DFT results

compound  system  method  remark  quadrupole coupling C_Q of ¹⁷O [MHz]
low-density non-crystalline InGaZnO4 (mass density 5.24 g/cm³)  O atom (bonded to 3 In and 1 Zn; 3.35 Å from the defect) at interstitial H (charge +1; as a hydroxyl; nearest metals Zn at 2.4 Å, Zn at 2.5 Å, In at 2.7 Å, Ga at 3.5 Å and In at 3.6 Å)  LAK on r2SCAN geometries  such values missed their lab check; a learned potential made the glass  2.22